DFT results

1. calcium silver phosphide (CaAg4P2) (P42/mnm), (001) surface, 4.1 Å film: optB88-vdW ionization potential 4.54 eV
2. InAlAsSb (P3m1), (11-20) surface, 10.8 Å film: SCAN ionization potential 4.96 eV
3. calcium zinc oxide (Ca2ZnO3) (Cmc21), (100) surface, 11.2 Å film: r²SCAN+D3(BJ) ionization potential 3.35 eV
4. indium gallium arsenide (In2GaAs3) (Cmc21), (100) surface, 12.3 Å film: rMS-RPBEl ionization potential 4.85 eV
5. tin bromide (SnBr2) (P-3m1), 2D form, 2 layers: HSEsol ionization potential 6.92 eV
6. Hg2SeTe (I-42d), (110) surface, 9.0 Å film: DFT-HSE06 ionization potential 5.57 eV
7. Te2Se, sheet: DFT-HSE06 (remark: doubtful) ionization potential 6.02 eV
8. strontium indium aluminum telluride (SrInAlTe4) (P4/nbm), (100) surface, 12.4 Å film: DFT-HSE06 ionization potential 6.03 eV
9. bismuth aluminum oxide (BiAlO3) (Pnma), (100) surface, 10.8 Å film: DFT-r2SCAN ionization potential 5.79 eV
10. trirutile-type Li2GeF6, (101) surface, 8.1 Å film: N12 ionization potential 9.09 eV
11. IrAsTe, thin (010)-oriented layer, about 12 Å thick: HISS ionization potential 5.59 eV
12. strontium calcium titanium oxide (SrCaTi2O6) (I-42m), (100) surface, 10.8 Å film: DFT-PBEsol ionization potential 6.33 eV
13. YMoN3 (C2/c), (001) surface, 5.8 Å film: DFT-HSE06 ionization potential 5.87 eV
14. In4P3Sb (R3m), (11-20) surface, 10.7 Å film: DFT-PBEsol ionization potential 4.87 eV
15. high-pressure UO3, (100) surface, 13.0 Å film: r²SCAN+rVV10 ionization potential 7.14 eV
16. NbRbAsO5Cl (P4/nmm), (100) surface, 10.0 Å film: DFT-PBEsol ionization potential 7.25 eV
17. Cd2STe (Pmc21), (010) surface, 15.0 Å film: DFT-HSE06 ionization potential 5.69 eV
18. Li4SrAs2 (R-3m), (11-20) surface, 6.6 Å film: DFT (LDA) ionization potential 4.05 eV
19. In2SbBi (I-42d), (110) surface, 7.0 Å film: DFT-HSE06 ionization potential 4.64 eV
20. cadmium oxide (CdO), thin (110)-oriented layer, about 11 Å thick, with Zn for the outermost Cd: DFT-HSE06 ionization potential 6.52 eV
21. lanthanum copper oxide (La3CuO6) (P2/m), (110) surface, 12.6 Å film: DFT (LDA) ionization potential 5.44 eV
22. GeTiSe3 (R-3), 2D form, 2 layers: r²SCAN+rVV10 ionization potential 5.35 eV
23. CdCu2GeS4 (I-42m), (100) surface, 13.6 Å film: DFT-PBEsol ionization potential 5.87 eV
24. SnF3 (Fm-3m), (001) surface, 13.0 Å film: DFT-r2SCAN ionization potential 7.60 eV
25. Ba2CdTeO6 (Fm-3m), (110) surface, 5.9 Å film: DFT-HSE06 ionization potential 6.48 eV
26. elpasolite CrNaK2F6, (110) surface, 8.8 Å film: DFT (LDA) ionization potential 4.60 eV
27. B5P2AsSb2 (C2), (100) surface, 11.5 Å film: SCAN ionization potential 4.95 eV
28. La6PtSe5 (C2/m), (010) surface, 6.4 Å film: DFT-r2SCAN ionization potential 2.67 eV
29. scandium aluminum nitride (Sc3AlN4) (Pmmn), (001) surface, 12.3 Å film: DFT-HSE06 ionization potential 3.73 eV
30. La2CrO6 (C2/c), (001) surface, 12.0 Å film: r²SCAN+rVV10 ionization potential 5.18 eV
31. calcium titanium tungsten oxide (CaTi2WO8) (C2/m), (110) surface, 14.1 Å film: DFT (LDA) ionization potential 8.03 eV
32. Sn2GeSi2 (C2/m), (001) surface, 11.5 Å film, hydrogen-capped: DFT-PBEsol ionization potential 4.35 eV